DFT results

Crystal  Symmetry  Method  Remark  Surface energy [J m⁻²]
Co2Zr25Br48(11-20) slab  No. 160  r2SCAN+rVV10  perhaps lowered by a distortion  0.85